First-principles data

formula; symmetry; case; functional; remark; result
the gas-phase ion-pair formation e⁻ + TaO2F → TaOF⁺ + O⁻ + e⁻; -; -; CCSD(T)//ωB97X-D3(BJ); not checked against measurements; thermodynamic energy threshold E_thr at 0 K 13.54 eV
the first transition state in the aqueous cleavage of the In-As bond of In(OH)2(H2O)-AsH2 (a cluster model of InAs) by water (helped by NH3); -; "3 further explicit waters, etchant at 1 mol/L, a path on which the metal first binds the new group; at this point: In-N forms"; B3LYP-D4/C-PCM; -; "In–As distance to the leaving group 2.590 angstrom; imaginary frequency magnitude 159 cm^-1; length of the forming In–N bond 2.932 angstrom; forming bond–leaving group bond angle 83 deg"
gaseous FeCpEt(CO)⁺; -; doublet, cation of: carbonyl(cyclopentadienyl)(ethyl)iron; ωB97X-D3(BJ); -; "shortest Fe–C bond length (central atom to ligand) 1.856 angstrom; longest centre–ligand distance r_max(Fe–C) 2.146 angstrom; angle subtended at Fe by two C atoms 86 deg; minimum C–Fe–Cp angle 125 deg; widest C-Fe-Cp bond angle 126 deg"
gas-phase dissociation YCl3(SMe2)⁻ (in loosely held pieces) → YCl2(SMe2)⁻ (as loosely held pieces) + Cl; -; -; ωB97M-V//ωB97X-D3(BJ); "not checked against measurements; a ground state's spin is unsure"; E_diss at 0 K 6.08 eV
gallium mononitride (GaN); -; Al_Ga–Nᵢ pair, charge +1, spin 1, about Cs symmetry, nucleus: Ga with 4 N at 1.90 to 1.96 Å, 1.96 Å from the atom with the most spin, mean of 2 alike; r²SCAN on HSE06 geometries; "the isotropic part lacks core polarization; in a test radical the isotropic part was over 25% off the all-electron value"; "Fermi contact term for ⁶⁹Ga 47.7 MHz; Ga-69 dipolar hyperfine constant A_dip (A∥ = A_iso + 2A_dip) 10.9 MHz"
2D GeS (monolayer, SnS prototype); -; at -2% strain along the zigzag axis with the other axis held, in a form with the cell's two metals shifted opposite ways, on the polar form's lattice; PBEsol; not checked against measurements; E_tot w.r.t. the polar form 96.47 meV per 4-atom cell
one Pb atom on free-standing monolayer 1H-TaS2 with one Ta vacancy; -; -; RPBE on rev-vdW-DF2 geometries; the same calculation in r2SCAN+rVV10 missed its lab check; "binding energy at the global-minimum site with respect to the free atom, positive if bound 4.03 eV; energy at the penetration transition state, referenced to the free atom -2.90 eV; energy of the most strongly bound site measured from the adatom state on the pristine sheet -1.03 eV; energy of the penetration transition state referenced to the adatom on the pristine sheet 0.10 eV"
gas-phase dissociative ionization e⁻ + BMeCl → BCl + CH3⁺ + 2 e⁻; -; -; B2GP-PLYP-D3(BJ)//ωB97X-D3(BJ); not checked against measurements; thermodynamic energy threshold E_thr at 0 K 12.60 eV
amorphous Si₃N₄ with surface densities of 4.3 NH₂ and 4.3 NH per nm²; -; "tricarbonyl(trimethylenemethane)ruthenium adsorbed on a full inhibitor layer of hexafluoroacetylacetone (enol) (bound by Hhfac + NH2* → C5HO2F6* + NH3; 1.7 per nm²), A = 1.16 nm² per cell"; HSE06-D3(BJ)//r²SCAN+rVV10; "not checked against measurements; one patch of a glass that a learned potential made; the slab has a lower form"; molecular E_ads, negative for exothermic adsorption -0.45 eV
aqueous acid attack by H₃O⁺ on cluster-modeled SiO₂ (Si(OH)₃-OSi(OH)₃) with hydrolytic Si-O bond rupture; -; 1 further explicit water, etchant at 1 mol/L, associative path; r²SCAN-D4/SMD//B3LYP-D4; "this method missed its lab check; with so few waters the separated reactants lie too high, so the etchant seems too reactive"; "Gibbs energy change ΔG for forming the prereaction complex from the separated reactants at 25 °C 20.1 kJ/mol; Gibbs free energy of the intermediate (adduct) relative to the separated reactants at 25 °C 76.1 kJ/mol; Gibbs free energy of TS2 (Si–O bond cleavage with H transfer) relative to the separated reactants at 25 °C 84.3 kJ/mol; relative free energy of the product complex (PC) at 25 °C, with the sum of the isolated reactants set to zero 41.5 kJ/mol"
one NH3 molecule on free-standing pristine hexagonal bilayer SiO2; -; -; rev-vdW-DF2 on r²SCAN+rVV10 geometries; r2SCAN+rVV10 missed its lab check on the few such cases measured; "physisorption energy (negative if bound) -0.131 eV; energy of the local minimum inside the opening referenced to the gas-phase species -0.035 eV"
Al₂O₃ (amorphous, 7.2 surface OH per nm²); -; "C atom (bonded to 3 H and Si; C-Si 1.88 Å) of intact adsorbed SiMe2(NMe2)2, surface coverage 0.90 nm⁻²"; r²SCAN ΔSCF on r²SCAN+rVV10 geometries; "not checked against measurements; one small patch, and a learned potential made the glass; the surface is metastable, as it has a lower form"; "C 1s core-electron binding energy shift (ΔCEBE) from C with 3 H and one Si as bonded neighbors in an isolated Me2Si(NMe2)2 molecule 0.64 eV; C 1s XPS binding energy shift due to initial-state effects, relative to C attached to 3 H and Si in bis(dimethylamino)dimethylsilane (BDMADMS) vapor 1.36 eV; final-state contribution to the C 1s binding-energy shift relative to C bonded to 3 H and Si in gas-phase SiMe2(NMe2)2 -0.72 eV"
pristine Ru(0001); -; "surface Ru atom (bonded to 9 Ru, and to I and Hf of the adsorbate; 0.1 Å above the adsorbate-free surface's top heavy atom; one of 2 alike) beside intact adsorbed HfI4, surface coverage 0.99 nm⁻²"; PBEsol ΔSCF on r²SCAN+rVV10 geometries; "its lab check passed, but had no case like this; partly dissociated, with a bond stretched by over 18%"; "Ru 3d5/2 BE (vs. EF, one-point calibration to experiment) 279.66 eV; binding energy offset of the ruthenium 3d5/2 photoemission peak from the substrate's own peak -0.33 eV"
SiH₃OCH(CH₃)₂(a) → SiH₂OCH(CH₃)₂(a) + H(a) step on the C49-TiSi₂(021) slab terminated by Si (bulk cell with a < c < b); -; -; optB88-vdW//rev-vdW-DF2; "the same calculation in rev-vdW-DF2 missed its lab check; the barrier may be too low, as DFT didn't follow the whole path"; "transition-state energy relative to the adsorbed reactant 0.25 eV; apparent activation energy relative to the gas-phase reactant -0.42 eV"
fluorite-type platinum dialuminide; Fm-3m, No. 225; -; r²SCAN + SOC + Boltzmann transport; the same calculation in r2SCAN missed its lab check; "electron mean free path at 295 K, ρλ/ρph 11.3 nm; current-weighted electron mean free path at 295 K 12.3 nm"
bare Cu(111) surface; -; "reaction MeSH → CH3S* + H* (by C-H scission; MeSH = methanethiol), A = 0.88 nm² per cell"; RPBE//r²SCAN+rVV10; not checked against measurements; energy change of reaction from isolated reactants to adsorbed products 1.04 eV
iridium (Ir); Fm-3m, No. 225; random substitution of iridium by aluminum, N_defects/N_sites = 5.8/100; PBEsol; -; g(EF), electronic density of states per atom at the Fermi level 0.87 states/(eV atom)
ruthenium interstitial in amorphous In₂O₃; -; ground-state site in each structural model, averaged over models; PBEsol on r²SCAN geometries; "not checked against measurements; a learned potential made the glass; charge or spin leaves the guest in some cells; an electronic state is unsure; a charge between them is left out, as it didn't stay on the guest; inside a band"; ε(+4/0) − Ev 0.93 eV
dissociation of adsorbed CH₃N(CH)CH₃ into adsorbed CH₃N(C)CH₃ and H on the Al/Ni-terminated NiAl(110) surface; -; -; r²SCAN+rVV10//rev-vdW-DF2; the same calculation in rev-vdW-DF2 missed its lab check; transition-state energy relative to the adsorbed reactant 0.73 eV
the reaction CH2C* → CH2* + C* on Mo/N-terminated β-Mo2N(001); -; -; rev-vdW-DF2; not checked against measurements; surface reaction energy ΔE, each adsorbate in its own cell -0.21 eV
a-HfO₂ with an OH site density of 6.7 sites/nm²; -; reaction O-H* + HfCp(OMe)3 → O-Hf(OMe)3* + CpH (HfCp(OMe)3 = (cyclopentadienyl)trimethoxohafnium), A = 1.19 nm² per cell; r²SCAN+rVV10; "not checked against measurements; one patch of a glass that a learned potential made"; "energy change of reaction from isolated reactants to adsorbed products -2.10 eV; ΔE_rxn (separated reactants → separated products) -1.61 eV; annealed-surface reaction energy, separated reactants to separated products -1.75 eV; energy of desorption of the volatile product 0.49 eV"
production of NCO⁻ plus TeH by dissociative attachment of a free electron to vapor-phase TeH(NCO); -; -; CCSD(T)//ωB97X-D3(BJ); not checked against measurements; thermodynamic energy threshold E_thr at 0 K -1.15 eV
P42/nmc tetragonal Hf₀.₅Zr₀.₅O₂, Cr on 12.5% of cation sites, compensating O vacancies on 3.12% of O sites; -; zero external stress, random alloy modelled by one Hf₁₄Zr₁₄Cr₄O₆₂ SQS; HSE06; "not checked against measurements; the tetragonal cell is distorted, and is tetragonal only on average"; calculated bandgap (counting any defect levels) 4.02 eV
monoclinic (P21/c) Hf0.5Zr0.5O2 with La on 6.25% of the cation sites and compensating vacancies on 1.56% of the O sites; -; clamped to the polar phase's (001) plane at -1% biaxial strain, in its own lowest orientation, one quasi-random Hf15Zr15La2O63 cell; LDA; not checked against measurements; "minimum pseudocubic lattice parameter 4.972 angstrom; length of the middle pseudocubic axis 5.173 angstrom; long-axis lattice parameter of the pseudocubic cell 5.272 angstrom"
the reaction Al(CH3)F2* → AlF2* + CH3* on Mo(321); -; -; rev-vdW-DF2; this method missed its lab check; "transition-state energy relative to the adsorbed reactant 0.09 eV; apparent activation energy relative to the gas-phase reactant -2.31 eV"
reduced-density amorphous InGaZnO₄ (ρ = 5.24 g cm⁻³); -; "O atom (bonded to 2 In and 1 Zn; 3.18 Å from the defect) at interstitial H (charge -1; as H on metal; nearest metals Zn at 1.6 Å, Zn at 2.6 Å, Ga at 2.7 Å, Zn at 3.1 Å and In at 3.1 Å)"; LAK on r²SCAN geometries; "such values missed their lab check; a learned potential made the glass; usually not the lowest form at this charge"; C_Q(¹⁷O) -4.45 MHz
amorphous WO₃ with an OH density of 4.1 nm⁻², as a model of native W oxide; -; inhibitor layer of pyridine (bound by pyridine + H* → C5H6N*), A = 1.46 nm² per cell; HSE06-D3(BJ)//r²SCAN+rVV10; "r2SCAN+rVV10 missed its lab check on layers' densities and losses; one more molecule would fit; one patch of a glass that a learned potential made; this layer may not form"; full-layer coverage, until sites run out or further molecules gain over 0.5 eV less than the first 2.0 molecules per nm²
Ti-doped polar orthorhombic ZrO₂ (Pca2₁) with Ti on 6.25% of cation sites; -; coherently strained (001) film, +3% biaxial, disorder represented by one Zr₃₀Ti₂O₆₄ quasirandom cell, single ferroelectric domain, 1-axis long, 3-axis parallel to the fluorite-referenced polarization; LDA; not checked against measurements; "elastic stiffness C44 76 GPa; elastic stiffness C55 52 GPa; elastic stiffness C66 87 GPa"
sinoite (disilicon dinitride oxide); -; Al_Si, charge 0, spin 1/2, about C1 symmetry, nucleus: Al with 1 O at 1.69 Å and 3 N at 1.80 to 1.93 Å, part of the defect, 1.93 Å from the atom with the most spin; DD-PBE0 on HSE06 geometries; -; "aluminum-27 nuclear quadrupole coupling eQV_zz/h 13.6 MHz; net unpaired spin inside the atomic Voronoi polyhedron -0.004 electrons"
N_2O≡Si dangling bond near the Si(001)/Si₂N₂O interface; -; z = 3.4 Å into amorphous Si₂N₂O, with z = 0 at interface 2; HISS; "one site in one model; the same calculation in HSE06 missed its lab check"; effective Hubbard correlation energy U of the defect at charge 0 -0.13 eV
gas-phase dissociative ionization e⁻ + Sn(OH)(OiPr) → Sn(OiPr) + OH⁺ + 2 e⁻; -; -; ωB97M-V//ωB97X-D3(BJ); not checked against measurements; thermodynamic energy threshold E_thr at 0 K 17.06 eV
gaseous SeO2F2; -; name: difluorodioxoselenium; ωB97M-V//ωB97X-D3(BJ); -; "O(2p) character of the attached electron's orbital at the anion's equilibrium geometry 35 %; F(2p) character of the attached electron's orbital at the anion's equilibrium geometry 27 %; Se(4s) character of the attached electron's orbital at the anion's equilibrium geometry 17 %; Se(4p) character of the attached electron's orbital at the anion's equilibrium geometry 16 %; r.m.s. radius of the attached electron's orbital in the geometry-optimised anion 1.7 angstrom"